r2SCAN gives cubic AlGa3N4 in P-43m, no. 215 an average Bader charge of Ga of 1.64 e, an average Bader charge of Al of 2.48 e and an average Bader charge of N of -1.85 e.
r2SCAN predicts that Y2ON in R-3m has a nearest-neighbour bond length d(Y–N) of 2.39 Å and a nearest-neighbour bond length d(Y–O) of 2.45 Å.
r2SCAN+rVV10 gives orthorhombic Ba2TeSe3 in Immm, no. 71 an average Bader charge of Ba of 1.47 e, an average Bader charge of Te of 0.29 e and an average Bader charge of Se of -1.08 e.
r2SCAN predicts that monoclinic ZnIrLa2 in P21/m, no. 11 has a ħω_p (intraband, unscreened) of 3.63 eV, a minimum Drude plasma frequency over polarization directions of 3.13 eV, a position of the lowest plasmon resonance of 12.20 eV, a quasi-static Q_LSPR (−ε1/ε2) at 633 nm of 0.25, an absorptance averaged over the solar spectrum in the opaque limit of 41 % and a visible transmittance T_vis at a film thickness of 10 nm of 35 %.